When Co substituting for Cu at the coincidence interface of Al-terminated θ-CuAl2(001) with Ti(0001) (one solute atom per 1.08 nm², matched at 3:15 surface cells, rotated by 15°, Ti strained by 0.1% and -3.6%) is calculated with r²SCAN (remark: not checked against measurements; an idealized interface, with no sites tried inside the Ti; the partner has distorted; the host has moments that may be an artifact; the interface was relaxed in a higher electronic state; the conductor would break within itself first; the fracture surfaces are metastable), the E_seg^FS from substitutional bulk CuAl₂ to the Ti fracture surface (negative = favorable) is 1.80 eV.
We ran r²SCAN on interfacial Sn replacing Cu in the CSL-matched θ-CuAl₂/TiN (001)/(001) interface with Al-terminated θ-CuAl₂ (one solute atom per 0.72 nm², matched at 1:4 surface cells, rotated by 0°, TiN strained by 0.3% and 0.3%) (remark: not checked against measurements; an idealized interface, with no sites tried inside the TiN) and found that its free-surface segregation energy E_seg^FS (solute on the TiN fracture surface, referenced to a substitutional site in bulk CuAl₂, negative if bound) is -0.57 eV.